DFT (r2SCAN) run on orthorhombic scandium nickel silicide (ScNi4Si3) (Pmmn, orthorhombic) finished: magnetization M = 0.00 μ_B/atom
r2SCAN+U run on monoclinic strontium bismuth iron oxide (SrBiFe3O7) (P21, monoclinic) finished: magnetization M = 0.00 μ_B/atom
r2SCAN+rVV10 run on monoclinic nickel manganese telluride (NiMn2Te4) (P21/c, monoclinic) finished: magnetization M = 0.00 μ_B/atom
r2SCAN+rVV10 run on triclinic bismuth tin chloride (BiSnCl5) (P-1, triclinic) finished: magnetization M = 0.00 μ_B/atom
DFT (r2SCAN) run on trigonal gadolinium indium oxide (GdIn2O4) (P31m, trigonal) (remark: the magnetic order is undecided) finished: magnetization M = 0.33 μ_B/atom
DFT (r2SCAN) run on tetragonal magnesium oxide (Mg5O3) (P4/nmm, tetragonal) finished: magnetization M = 0.00 μ_B/atom
r2SCAN+U run on orthorhombic copper gold chromium oxide (CuAuCrO5) (Cmme, orthorhombic) finished: magnetization M = 0.00 μ_B/atom
DFT (r2SCAN) run on Rh2SbTe6 (P-31m) finished: magnetization M = 0.00 μ_B/atom